DFT results

formula, symmetry, system, functional, average volume per atom [Å3/atom]
InGa3Al2N6, P3m1, -2.25% biaxial strain in the (0001) plane, PET-OMAD-S+D3(BJ) (machine-learned potential), 11.1
trigonal Cd2SeTe, P3m1, -, PBE+D3, 31.6
monoclinic Al6N5P, Cm, -, PBE, 12.0
orthorhombic MoSb2, Pnnm, -, MACE-MPA-0 (machine-learned potential), 23.7